* amorphous SiO2 with 4.1 OH per nm², reaction O-H* + MoOCl4 → O-MoOCl3* + HCl at a full inhibitor layer of ethanol (bound by EtOH + OH* → C2H5O* + H2O; 3.4 per nm²), less one molecule per cell,, 1.45 nm² cell: r2SCAN+rVV10 (remark: an unconfirmed saddle; one patch of a glass that a learned potential made; the slab has a lower form) Bader charge on the reacting Mo atom in the transition state 2.52 e, Bader charge on the reacting Cl atom in the transition state -0.64 e
* clean Pt(111), reaction MoO2Cl2 → MoO2Cl* + Cl*, 1.07 nm² supercell: r2SCAN+rVV10 (remark: its electronic state is in doubt) Bader charge on the reacting Mo atom in the transition state 2.21 e, Bader charge on the reacting Cl atom in the transition state -0.38 e
* clean Mo(110), reaction [C5H13O2Si]* + Hf(NMe2)4 → NMe2* + [C5H13O2Si]Hf(NMe2)3* (Hf(NMe2)4 = tetrakis(dimethylamido)hafnium) at a full inhibitor layer of trimethoxy(propyl)silane (bound by Si(nPr)(OMe)3 → SiC5H13O2* + CH2O* + ½ H2; 2.0 per nm²), 1.54 nm² supercell: r2SCAN+rVV10 (remark: an unconfirmed saddle) Bader charge on the reacting Mo atom in the transition state 0.26 e, Bader charge on the reacting O atom in the transition state -1.24 e, Bader charge on the reacting Hf atom in the transition state 2.48 e, Bader charge on the reacting N atom in the transition state -1.17 e
* O-MoO₂Cl*-bearing amorphous HfO₂ surface with 6.7 OH per nm², made by O-H* + MoO₂Cl₂ → O-MoO₂Cl* + HCl, reaction MoO2Cl* + H2 → MoHOCl(OH)*, 1.19 nm² supercell: r2SCAN+rVV10 (remark: one patch of a glass that a learned potential made) Bader charge on the reacting Mo atom in the transition state 2.60 e, Bader charge on the reacting O atom in the transition state -0.90 e
* bare TiN(100) surface, reaction MoOF4 → MoOF3* + F* at a full inhibitor layer of acetylacetone (enol) (bound by Hacac → C5H7O2* + ½ H2; 3.4 per nm²), less one molecule per cell,, 1.78 nm² supercell: r2SCAN+rVV10 Bader charge on the reacting Mo atom in the transition state 2.10 e, Bader charge on the reacting F atom in the transition state -0.73 e
* clean W(110), reaction MoCl5 → MoCl4* + Cl* at a full inhibitor layer of dichlorodimethylsilane (bound by SiMe2Cl2 → SiC2H6* + 2 Cl*; 2.0 per nm²), 1.48 nm² supercell: r2SCAN+rVV10 (remark: an unconfirmed saddle; the inhibitors move aside, over an unknown barrier) Bader charge on the reacting Mo atom in the transition state 1.12 e, Bader charge on the reacting Cl atom in the transition state -0.59 e
* clean Cu(111), reaction MoO2Cl2 → MoO2Cl* + Cl*, 0.88 nm² supercell: r2SCAN+rVV10 Bader charge on the reacting Mo atom in the transition state 2.00 e, Bader charge on the reacting Cl atom in the transition state -0.56 e
* β-Si3N4(0001) with 6.0 OH and 6.0 NH per nm², carrying the product of O-H* + MoOF4 → O-MoOF3* + HF, reaction MoOF3* + H2 → MoHF3(OH)*, 1.50 nm² supercell: r2SCAN+rVV10 (remark: the precursor's own reaction is doubtful; the slab has a lower form) Bader charge on the reacting Mo atom in the transition state 2.89 e, Bader charge on the reacting O atom in the transition state -0.89 e
* O-MoOCl₃*-bearing amorphous Al₂O₃ surface with 7.2 OH per nm², made by O-H* + MoOCl₄ → O-MoOCl₃* + HCl, reaction MoOCl3* + H2 → MoHCl3(OH)*, 1.11 nm² supercell: r2SCAN+rVV10 (remark: one patch of a glass that a learned potential made; the slab has a lower form) Bader charge on the reacting Mo atom in the transition state 2.48 e, Bader charge on the reacting O atom in the transition state -0.86 e